DFT results

| Crystal | Symmetry | System | Theory | Surface energy [J/m^2] |
|---|---|---|---|---|
| SrPb<sub>7</sub>Ti<sub>12</sub>O<sub>32</sub> | #8 | (1 1 -2)-oriented surface | r2SCAN+rVV10 | 0.67 |